Calculated properties

When a nitrogen interstitial (N_i) in cubic boron nitride (charge 0, spin 1/2, about D2 symmetry, nucleus: B with 4 N at 1.56 to 1.58 Å, 2.87 Å from the atom with the most spin, mean of 4 alike) is calculated with DFT-HSE06, the ¹¹B nuclear quadrupole coupling eQV_zz/h is -0.14 MHz and the local spin population from Voronoi analysis is 0.000 electrons.